r2SCAN predicts that MnFe7 (I4/mmm, #139) has an interband part of Im ε(ω) at a photon energy of 0.5 eV of 90, an interband part of Im ε(ω) at a photon energy of 0.75 eV of 28, an interband part of Im ε(ω) at a photon energy of 1 eV of 17, an interband part of Im ε(ω) at a photon energy of 1.25 eV of 13, an interband part of Im ε(ω) at a photon energy of 1.5 eV of 13 and an interband part of Im ε(ω) at a photon energy of 2 eV of 15.

r2SCAN+rVV10 predicts that AuAsTe (Cm, #8) has an interband part of Im ε(ω) at a photon energy of 0.5 eV of 79, an interband part of Im ε(ω) at a photon energy of 0.75 eV of 45, an interband part of Im ε(ω) at a photon energy of 1 eV of 42, an interband part of Im ε(ω) at a photon energy of 1.25 eV of 32, an interband part of Im ε(ω) at a photon energy of 1.5 eV of 24 and an interband part of Im ε(ω) at a photon energy of 2 eV of 17.

r2SCAN gives Ca2MgIr4Sn3 (P-4m2) an interband part of Im ε(ω) at a photon energy of 0.5 eV of 69, an interband part of Im ε(ω) at a photon energy of 0.75 eV of 39, an interband part of Im ε(ω) at a photon energy of 1 eV of 33, an interband part of Im ε(ω) at a photon energy of 1.25 eV of 27, an interband part of Im ε(ω) at a photon energy of 1.5 eV of 21 and an interband part of Im ε(ω) at a photon energy of 2 eV of 19.

r2SCAN predicts that Nb6NiAl2 (P-62m, #189) has an interband part of Im ε(ω) at a photon energy of 3 eV of 20 and an interband part of Im ε(ω) at a photon energy of 5 eV of 11.

r2SCAN gives Y2Rh3PdGe4 (P-4m2, #115) an interband part of Im ε(ω) at a photon energy of 3 eV of 8.7 and an interband part of Im ε(ω) at a photon energy of 5 eV of 7.2.

r2SCAN gives V13Mo3 (Amm2, #38) an interband part of Im ε(ω) at a photon energy of 3 eV of 22 and an interband part of Im ε(ω) at a photon energy of 5 eV of 11.

r2SCAN gives Sc4SiAsSe2 (P2/m, #10) an interband part of Im ε(ω) at a photon energy of 3 eV of 9.3 and an interband part of Im ε(ω) at a photon energy of 5 eV of 8.3.

r2SCAN gives HfBeB (P-6m2, #187) an interband part of Im ε(ω) at a photon energy of 3 eV of 3.7 and an interband part of Im ε(ω) at a photon energy of 5 eV of 9.5.

r2SCAN gives La2YCoSn (P4/mmm, #123) an interband part of Im ε(ω) at a photon energy of 3 eV of 18 and an interband part of Im ε(ω) at a photon energy of 5 eV of 6.9.

r2SCAN+rVV10 predicts that Ti3Te4Se2 (P3m1, #156) has an interband part of Im ε(ω) at a photon energy of 3 eV of 10 and an interband part of Im ε(ω) at a photon energy of 5 eV of 5.2.

r2SCAN predicts that Nb5B6 (Cmmm) has an interband part of Im ε(ω) at a photon energy of 3 eV of 16 and an interband part of Im ε(ω) at a photon energy of 5 eV of 14.

r2SCAN predicts that Ba2PtCu3Sb4 (P-4m2, #115) has an interband part of Im ε(ω) at a photon energy of 3 eV of 11 and an interband part of Im ε(ω) at a photon energy of 5 eV of 8.0.

r2SCAN predicts that La2Ag3GaAl4 (P-4m2, #115) has an interband part of Im ε(ω) at a photon energy of 0.5 eV of 60, an interband part of Im ε(ω) at a photon energy of 0.75 eV of 29, an interband part of Im ε(ω) at a photon energy of 1 eV of 20, an interband part of Im ε(ω) at a photon energy of 1.25 eV of 19, an interband part of Im ε(ω) at a photon energy of 1.5 eV of 20 and an interband part of Im ε(ω) at a photon energy of 2 eV of 20.

r2SCAN gives Ca4InSi3 (Pmm2, #25) an interband part of Im ε(ω) at a photon energy of 0.5 eV of 4.0, an interband part of Im ε(ω) at a photon energy of 0.75 eV of 7.8, an interband part of Im ε(ω) at a photon energy of 1 eV of 11, an interband part of Im ε(ω) at a photon energy of 1.25 eV of 7.8, an interband part of Im ε(ω) at a photon energy of 1.5 eV of 9.6 and an interband part of Im ε(ω) at a photon energy of 2 eV of 13.

r2SCAN gives BaCu2Ga5 (Immm) an interband part of Im ε(ω) at a photon energy of 3 eV of 14 and an interband part of Im ε(ω) at a photon energy of 5 eV of 5.4.

r2SCAN predicts that Co8Cu (I4/mmm, #139) has an interband part of Im ε(ω) at a photon energy of 0.5 eV of 55, an interband part of Im ε(ω) at a photon energy of 0.75 eV of 41, an interband part of Im ε(ω) at a photon energy of 1 eV of 30, an interband part of Im ε(ω) at a photon energy of 1.25 eV of 28, an interband part of Im ε(ω) at a photon energy of 1.5 eV of 24 and an interband part of Im ε(ω) at a photon energy of 2 eV of 18.

r2SCAN predicts that La3Cu2Al2 (Immm, #71) has an interband part of Im ε(ω) at a photon energy of 0.5 eV of 82, an interband part of Im ε(ω) at a photon energy of 0.75 eV of 57, an interband part of Im ε(ω) at a photon energy of 1 eV of 39, an interband part of Im ε(ω) at a photon energy of 1.25 eV of 31, an interband part of Im ε(ω) at a photon energy of 1.5 eV of 26 and an interband part of Im ε(ω) at a photon energy of 2 eV of 16.

r2SCAN predicts that ScTaB4 (P6/mmm) has an interband part of Im ε(ω) at a photon energy of 0.5 eV of 17, an interband part of Im ε(ω) at a photon energy of 0.75 eV of 25, an interband part of Im ε(ω) at a photon energy of 1 eV of 31, an interband part of Im ε(ω) at a photon energy of 1.25 eV of 29, an interband part of Im ε(ω) at a photon energy of 1.5 eV of 26 and an interband part of Im ε(ω) at a photon energy of 2 eV of 22.

r2SCAN predicts that Ca2LaNi2 (C2/c, #15) has an interband part of Im ε(ω) at a photon energy of 0.5 eV of 50, an interband part of Im ε(ω) at a photon energy of 0.75 eV of 44, an interband part of Im ε(ω) at a photon energy of 1 eV of 33, an interband part of Im ε(ω) at a photon energy of 1.25 eV of 25, an interband part of Im ε(ω) at a photon energy of 1.5 eV of 22 and an interband part of Im ε(ω) at a photon energy of 2 eV of 15.

r2SCAN+rVV10 predicts that Y6InAs2Te3 (C2/m) has an interband part of Im ε(ω) at a photon energy of 0.5 eV of 24, an interband part of Im ε(ω) at a photon energy of 0.75 eV of 14, an interband part of Im ε(ω) at a photon energy of 1 eV of 14, an interband part of Im ε(ω) at a photon energy of 1.25 eV of 13, an interband part of Im ε(ω) at a photon energy of 1.5 eV of 10 and an interband part of Im ε(ω) at a photon energy of 2 eV of 6.4.

r2SCAN gives Pd3GeBi2 (Cmc21, #36) an interband part of Im ε(ω) at a photon energy of 0.5 eV of 91, an interband part of Im ε(ω) at a photon energy of 0.75 eV of 59, an interband part of Im ε(ω) at a photon energy of 1 eV of 61, an interband part of Im ε(ω) at a photon energy of 1.25 eV of 49, an interband part of Im ε(ω) at a photon energy of 1.5 eV of 34 and an interband part of Im ε(ω) at a photon energy of 2 eV of 23.

r2SCAN gives Sc2ZrZn5 (Amm2, #38) an interband part of Im ε(ω) at a photon energy of 3 eV of 14 and an interband part of Im ε(ω) at a photon energy of 5 eV of 9.3.

r2SCAN gives La2Ru12P7 (P-6, #174) an interband part of Im ε(ω) at a photon energy of 0.5 eV of 41, an interband part of Im ε(ω) at a photon energy of 0.75 eV of 38, an interband part of Im ε(ω) at a photon energy of 1 eV of 30, an interband part of Im ε(ω) at a photon energy of 1.25 eV of 35, an interband part of Im ε(ω) at a photon energy of 1.5 eV of 30 and an interband part of Im ε(ω) at a photon energy of 2 eV of 23.

r2SCAN predicts that Ni5Ge (Cmmm, #65) has an interband part of Im ε(ω) at a photon energy of 3 eV of 9.7 and an interband part of Im ε(ω) at a photon energy of 5 eV of 7.4.

r2SCAN gives La2MgNi (P4/mmm) an interband part of Im ε(ω) at a photon energy of 0.5 eV of 72, an interband part of Im ε(ω) at a photon energy of 0.75 eV of 41, an interband part of Im ε(ω) at a photon energy of 1 eV of 27, an interband part of Im ε(ω) at a photon energy of 1.25 eV of 24, an interband part of Im ε(ω) at a photon energy of 1.5 eV of 22 and an interband part of Im ε(ω) at a photon energy of 2 eV of 20.

r2SCAN predicts that Mg3Ir2In (Cmmm) has an interband part of Im ε(ω) at a photon energy of 3 eV of 12 and an interband part of Im ε(ω) at a photon energy of 5 eV of 6.4.

r2SCAN+rVV10 gives BaAg5Se4 (Immm, #71) an interband part of Im ε(ω) at a photon energy of 0.5 eV of 15, an interband part of Im ε(ω) at a photon energy of 0.75 eV of 5.7, an interband part of Im ε(ω) at a photon energy of 1 eV of 3.6, an interband part of Im ε(ω) at a photon energy of 1.25 eV of 3.0, an interband part of Im ε(ω) at a photon energy of 1.5 eV of 2.7 and an interband part of Im ε(ω) at a photon energy of 2 eV of 2.3.

r2SCAN gives TaNb2In (Cmmm) an interband part of Im ε(ω) at a photon energy of 3 eV of 18 and an interband part of Im ε(ω) at a photon energy of 5 eV of 16.

r2SCAN gives RhIrAl2 (P4/mmm) an interband part of Im ε(ω) at a photon energy of 0.5 eV of 23, an interband part of Im ε(ω) at a photon energy of 0.75 eV of 26, an interband part of Im ε(ω) at a photon energy of 1 eV of 25, an interband part of Im ε(ω) at a photon energy of 1.25 eV of 23, an interband part of Im ε(ω) at a photon energy of 1.5 eV of 19 and an interband part of Im ε(ω) at a photon energy of 2 eV of 14.

r2SCAN gives La2Rh3Ir (R-3m, #166) an interband part of Im ε(ω) at a photon energy of 3 eV of 18 and an interband part of Im ε(ω) at a photon energy of 5 eV of 9.7.

r2SCAN gives Rh8Ir2Pt (C2/m) an interband part of Im ε(ω) at a photon energy of 0.5 eV of 177, an interband part of Im ε(ω) at a photon energy of 0.75 eV of 82, an interband part of Im ε(ω) at a photon energy of 1 eV of 60, an interband part of Im ε(ω) at a photon energy of 1.25 eV of 52, an interband part of Im ε(ω) at a photon energy of 1.5 eV of 46 and an interband part of Im ε(ω) at a photon energy of 2 eV of 32.

r2SCAN gives ScZnSn2 (P4/mmm, #123) an interband part of Im ε(ω) at a photon energy of 3 eV of 15 and an interband part of Im ε(ω) at a photon energy of 5 eV of 7.3.